Calculations on an F atom (bonded to C; one of 6 alike) of intact adsorbed hexafluoroacetylacetone (enol) on clean Pd(111) surface (at a coverage of 0.95/nm²) with RPBE ΔSCF on r²SCAN+rVV10 geometries (remark: its lab check passed, but had no case like this) yield a binding energy of the F 1s photoemission line (zero at the Fermi level, calibrated using one measured line) of 686.99 eV.